{"compound": "ordered GaSe₀.₇₅S₀.₂₅", "space_group": "P6₃mc", "system": "-1.2% equibiaxial strain in (0001)", "method": "HSE06+D3(BJ)", "calculated lowest direct band-gap energy E_dir [eV]": 2.272, "energy difference ΔE with respect to the unstrained lattice [meV atom⁻¹]": 2.839, "⟨σ_∥⟩ (tension positive) [GPa]": -1.690}